At the r²SCAN+rVV10 with HSE06 band edges level, I-4 Cu2ZnGeTe4(001) on Fm-3m Ba2MgWO6(100) shows a barrier height for holes going from Cu₂ZnGeTe₄ to Ba₂MgWO₆ of 2.45 eV and a barrier height for electrons going from Ba₂MgWO₆ to Cu₂ZnGeTe₄ of -1.45 eV.
According to r²SCAN+rVV10 with HSE06 band edges, the Ni (100)/BaO (100) interface (remark: this method failed a lab check: a barrier's change between two metals on one substrate) has an Ec − EF at the interface of 1.31 eV and an EF − Ev at the interface of 1.92 eV.